When an O atom (bonded to 1 In and 2 Ga; 3.33 Å from the defect) at an O vacancy (charge +2; the missing O was bonded to 2 In and 1 Ga; nearest metals Ga at 2.1 Å, In at 2.2 Å, In at 2.4 Å, Ga at 2.9 Å and Ga at 3.4 Å) in amorphous In-Ga oxide (In:Ga = 1:2) is calculated with HSE06 on r2SCAN geometries (remark: such values missed their lab check; a learned potential made the glass), the ¹⁷O QCC (C_Q) is 5.57 MHz.
When a C atom (bonded to 2 H and C, and to Hf of the surface) of intact adsorbed C2H4 on bare monoclinic HfO2(001) (coverage 0.95 per nm²) is calculated with PBEsol ΔSCF on r2SCAN+rVV10 geometries (remark: not checked against measurements; the surface is metastable, as it has a lower form; a bond of the surface opens), the C 1s BE shift (reference: C attached to C and 2 H in C$_2$H$_4$ vapor) is -2.11 eV.
We ran HSE06+D3(BJ) on V_O near the a-HfO$_2$/1L-MoS$_2$ interface (d = 3.0 Å from interface 2 into a-HfO$_2$, local coordination 4 × Hf) (remark: one site in one model; a nearby site is lower; a lower state of another sort isn't counted; a lower structure may be missing; this method missed its lab check) and found that its disproportionation energy U_eff for 2 D^q → D^(q+1) + D^(q−1), q = +1 is 0.12 eV.
We ran harmonic transition-state theory on r2SCAN+rVV10//rev-vdW-DF2 on the reaction Ru(chd)(CO)3* → Ru(CO)3* + chd* on Al/Ru-terminated RuAl(110) (chd: 1,3-cyclohexadiene) (remark: the same calculation in rev-vdW-DF2 missed its lab check on barriers; a lower path, on which other bonds change too, may exist; the barrier may be far too high, as the path may not begin at the reactant's lowest pose; DFT didn't follow the whole path; the slab's lower magnetic state isn't used) and found that its log10 k$_{fwd}$ (s⁻¹) at 200 °C is -6.3, its log10 k$_{fwd}$ (s⁻¹) at 300 °C is -2.9, its log10 k$_{fwd}$ (s⁻¹) at 400 °C is -0.6, its log10(k$_{rev}$/s⁻¹) at 300 °C, per site at unit coverages is -8.5 and its log10 of the probability of reaction per surface impingement from the gas at 300 °C is 0.0.
When the reaction Si3H8* → SiH3SiH2* + SiH3* on Co/Si-terminated CoSi(100) precovered with 1.9 (EtCp) per nm² (simulation cell of 1.56 nm² in the surface plane) is calculated with RPBE//rev-vdW-DF2 (remark: not checked against measurements; it may split as it lands), the energy change of the surface reaction, each species adsorbed on its own is -0.78 eV.
When an O atom (bonded to 3 In at 2.07 to 2.12 Å) (the higher in coupling of 2 such) in amorphous multicomponent oxide with In, Ga and Zn cations in a mole ratio of 10:1:1 (quenched structure 6, no defects) is calculated with HSE06 on r2SCAN geometries (remark: such values missed their lab check; a learned potential made the glass), the ¹⁷O QCC (C_Q) is 2.69 MHz.
When a scandium dopant on a hafnium site in HfZrO$_4$ (hafnium zirconate) (Pc) (polar orthorhombic phase, Hf and Zr in alternate (001) planes, charge +1, spin 1, about C1 symmetry, nucleus: O with 2 Hf at 2.02 to 2.23 Å and 1 Zr at 2.17 Å, 2.56 Å from the atom with the most spin) is calculated with PBEsol on HSE06 geometries (remark: a lower, rearranged state exists), the ¹⁷O isotropic hyperfine coupling constant is -5.04 MHz, the anisotropic part b of the ¹⁷O hyperfine interaction (A∥ = a$_{iso}$ + 2b) is -10.2 MHz, the oxygen-17 quadrupole coupling constant (QCC) is 1.81 MHz and the ∫(ρ↑ − ρ↓) dV over the atom's Voronoi cell is 0.132 electrons.
We ran LAK on r2SCAN geometries on an O atom (bonded to 3 Ga; 2.68 Å from the defect) at an O vacancy holding two H (charge +2; as one H on metal and a hydroxyl; the missing O was bonded to 3 Ga; nearest metals Ga at 1.9 Å, Ga at 2.3 Å, Ga at 2.5 Å, Ga at 2.7 Å and Ga at 2.9 Å) in non-crystalline Ga$_2$O$_3$ (remark: such values missed their lab check; a learned potential made the glass) and found that its ¹⁷O QCC (C_Q) is 5.09 MHz.
We ran HSE06 ΔSCF on r2SCAN+rVV10 geometries on a surface Ga atom (bonded to 3 As, and to S of the adsorbate; 0.2 Å below the adsorbate-free surface's top heavy atom) beside the adsorbed product of the step H2S → SH* + H* (H2S dissociates at a bond to H) on pristine GaAs (110) facet (adsorbed at an areal density of 0.74/nm²) (remark: its lab check passed, but had no case like this; its calibration, in a metal, may not carry over; the product may have lower forms) and found that its Ga 2p3/2 binding energy (referenced to the vacuum level of the adsorbate-free surface, calibrated to one measured line) is 1121.77 eV.
When interstitial Cr in MgZnSe2 (P-4m2) (an ordered alloy, in the growth that favours it most, with chemical potentials relative to the elements of 0 eV for Cr) is calculated with r2SCAN+rVV10 with HSE06 band edges (remark: a lower state may be missing; not checked against measurements), the defect formation energy at the valence band maximum (q = +2) is -0.83 eV, the defect formation energy at the valence band maximum (q = +1) is -0.03 eV, the defect formation energy at the valence band maximum (q = 0) is 2.83 eV and the ΔH$_f$ (E$_F$ = E$_{VBM}$ + E$_g$/2) is 1.44 eV.
We ran RPBE//r2SCAN+rVV10 on the ligand transfer F* + WCl6 → Cl* + WFCl5, which hands Cl to a top Li atom (originally bonded to 5 F) on LiF surface with (100) orientation (lateral cell area of 1.18 nm²) (remark: not checked against measurements) and found that its adsorption energy before reaction (negative if bound) is 0.27 eV, its reaction energy from the separated reactants to the separated products is 0.20 eV, its energy of the adsorbed products relative to the separated reactants, before desorption is 0.45 eV and its reaction energy of the product desorption step is -0.26 eV.
We ran RPBE on rescaled r2SCAN geometries on the Ge_Si–O_Ni pair with O off-center in NiSi (nickel monosilicide) (Pnma) (MnP-type, 96-site supercell, pair separation 2.95 Å, lattice-site separation 2.26 Å, no common host neighbors, O coordinated by 3 Si) (remark: not checked against measurements; may include binding to the vacancy beside O) and found that its binding energy E$_b$ (positive values indicate an attractive interaction) is 0.278 eV.
We ran rev-vdW-DF2 on Ru single adatom on one-layer WSe$_2$, 1.5% biaxial stretch (remark: the same calculation in r2SCAN+rVV10 missed its lab check on metal adatoms) and found that its adatom adsorption energy, E$_{ads}$ = E(slab+atom) − E(slab) − E(atom) is -2.602 eV.
We ran r2SCAN ΔSCF on r2SCAN+rVV10 geometries on a Cl atom (in Cl3Si; bonded to Si, and to Zn of the surface) of reacted SiCl4 (split into Cl3Si (on S and Zn) and Cl (on Zn)) on bare zinc-blende ZnS(110) (adsorbed at an areal density of 0.82/nm²) (remark: not checked against measurements; other products may be lower) and found that its Cl 2p3/2 binding energy minus that of Cl bonded to Si in gaseous SiCl$_4$ is -1.47 eV, its Cl 2p3/2 BE shift, initial-state part (reference: Cl bonded to Si in gas-phase SiCl$_4$) is 0.29 eV and its Cl 2p3/2 BE shift due to final-state effects, referenced to Cl bound to Si in SiCl$_4$ vapor is -1.76 eV.
We ran PBE0-D3(BJ) on r2SCAN+rVV10 geometries on the reaction Si-C + HCl → Si-Cl + H-C of one molecule with one Si-C bond in amorphous silicon oxycarbide with 9% C and no H (modelled as Si42C10O64) (at one 1.97 Å bond picked for a low transition state, with the attacked Si bonded to 2 O and 2 C, and the leaving C to 4 Si at angles of 84°, 104° and 129° to the bond) (remark: the glass is a bond-switching model) and found that its computed zone-center band gap of the bare supercell before adding the molecule is 6.84 eV, its computed reactant-state energy gap of the cell at the Gamma point (molecule alongside) is 6.82 eV, its computed E$_g$(Γ) at the transition state is 6.09 eV and its computed product-state energy gap of the cell at the Gamma point is 6.71 eV.
When the dissociation of adsorbed HCHO into adsorbed CH$_2$ and O on CH$_2$CHCHCH$_2$-precovered Mo(110) (1.8 CH$_2$CHCHCH$_2$ per nm²) (simulation cell of 1.12 nm² in the surface plane) is calculated with r2SCAN+rVV10//rev-vdW-DF2 (remark: not checked against measurements; the layer has a lower arrangement that the search missed), the energy change of the surface reaction, each species adsorbed on its own is -1.78 eV.
When an N atom (bonded to 3 Si at 1.69 to 1.83 Å; 3.5 Å from the defect's centre; 0.3 Å into the Si from the interface) at an N vacancy (charge +1; 3.2 Å into the amorphous Si2N2O from the interface) in a stack of Si2N2O on Si(001) is calculated with r2SCAN ΔSCF on HSE06 geometries (remark: atoms' shifts narrowly missed their lab check; one small model of the interface; includes this model's interface dipole), the ΔBE(N 1s) vs. the interior mean of defect-free amorphous Si$_2$N$_2$O is 0.63 eV.
When one Ar atom in glassy GeO$_2$ (at one cell's bottleneck, in a ring of 7 Ge and 7 O atoms, centred 2.11 Å from the nearest atom of the undisturbed glass, closest contact Ar to O 2.73 Å) is calculated with transition-state theory on r2SCAN+rVV10 (remark: not checked against measurements; a learned potential made the glass; uncertain by an order of magnitude or more; a real film may be far more permeable), the log10 of that cell's dilute-gas permeability in mol/(m s Pa) at 25 °C is -26.9, the log10 of that cell's dilute-gas permeability in mol/(m s Pa) at 200 °C is -22.2 and the log10 of that cell's dilute-gas permeability in mol/(m s Pa) at 400 °C is -19.7.
When a fluorine–niobium defect pair (F$_{O}$–Nb$_{Zr}$) in monoclinic zirconium(IV) oxide (most stable configuration of each charge state) is calculated with HSE06 (remark: the supercell may bias an open shell's anisotropy; not checked against measurements), the formation energy sensitivity to equibiaxial tensile strain in the (001) plane for the defect with charge 0, ∂E$_{form}$/∂ε is 2 meV/% and the strain derivative of the defect formation energy under uniaxial tension along [100], charge state 0 is -17 meV/%.
We ran DD-PBE0 on HSE06 geometries on Mg on Al's site next to interstitial H in wurtzite AlN (P63mc) (charge -1, spin 1/2, about Cs symmetry, nucleus: Al with 4 N at 1.87 to 1.90 Å, 4.0 Å from the atom with the most spin) (remark: this charge is never the stable one; the isotropic part lacks core polarization) and found that its isotropic component of the aluminum-27 hyperfine interaction is 26.8 MHz and its axial part b of the aluminum-27 hyperfine interaction (A∥ = A$_{iso}$ + 2b) is 2.31 MHz.
When Si on B's site next to a vacancy of B in BN (F-43m) (charge -1, spin 1/2, about Cs symmetry, nucleus: N with 4 B at 1.56 to 1.58 Å, 2.43 Å from the atom with the most spin, mean of 2 alike) is calculated with HSE06, the smallest-magnitude principal value of the ¹⁴N hyperfine tensor is 5.92 MHz, the ¹⁴N principal hyperfine coupling constant (middle by magnitude) is 6.00 MHz, the largest-magnitude principal component of the nitrogen-14 hyperfine interaction is 14.1 MHz and the core-polarization contribution to the ¹⁴N isotropic hyperfine coupling constant is -2.44 MHz.
When N(ads) on bare Cu(110), atomic adsorption (areal density of adsorbates: 0.93 nm⁻²) is calculated with rev-vdW-DF2 (remark: the same calculation in r2SCAN+rVV10 missed its lab check), the adsorption energy, defined as E(adsorbate/surface) − E(surface) − E(free adsorbate) is -4.21 eV and the adsorption energy using one-half the total energy of free N$_2$ as the zero is 0.95 eV.
We ran optB88-vdW//rev-vdW-DF2 on the reaction Ti(N(CH3)2)2Cl2* → Ti(N(CH3)2)Cl2* + N(CH3)2* on Al-terminated γ-TiAl(110) precovered with 6.6 H per nm² (simulation cell of 1.37 nm² in the surface plane) (remark: the same calculation in rev-vdW-DF2 missed its lab check on clean surfaces' barriers; counts from the reactant's rearranged layer) and found that its energy of the activated complex relative to the reactant in the gas phase is -1.91 eV and its transition-state destabilisation relative to the clean surface, both energies referenced to the gas (positive = less stable) is -0.17 eV.
We ran HSE06 on r2SCAN geometries on amorphous SiBCN with 8% H and one added Sr atom (midgap Fermi level) (remark: not checked against measurements; the glass is a bond-switching model; no lower charge was tried; the guest binds to a flaw of the glass in some cells) and found that its equilibrium charge state is 0.00 e.